Computed values

r²SCAN+rVV10 predicts that a slab model of the monoclinic ZrO2 (010) surface (P21/c, free-standing, 6 cation layers) (with 1 NH3 taken up on each face per 27 Å² cell) (remark: not checked against measurements) has a distance between cation planes 1 and 2, counting inward from the surface (average of top and bottom faces) of 2.613 Å, a distance between cation planes 2 and 3, counting inward from the surface (average of top and bottom faces) of 2.626 Å and a distance between cation planes 3 and 4, counting inward from the surface (average of top and bottom faces) of 2.612 Å.
r²SCAN+rVV10 gives a freestanding (111)-oriented HfO2 thin film 5 cation layers thick, cut from the ferroelectric orthorhombic Pca2_1 phase (polar axis c, 1×2 cell, with 1 × (O²⁻ added on the positive face and O²⁻ taken off on the negative face) per 90 Å² cell) (remark: not checked against measurements) a separation of cation layers 1 and 2 (layer 1 at the face with positive polarization charge) of 2.959 Å, a separation of cation layers 2 and 3 (layer 1 at the face with positive polarization charge) of 2.932 Å, a separation of cation layers 3 and 4 (layer 1 at the face with positive polarization charge) of 2.941 Å and a separation of cation layers 4 and 5 (layer 1 at the face with positive polarization charge) of 2.937 Å.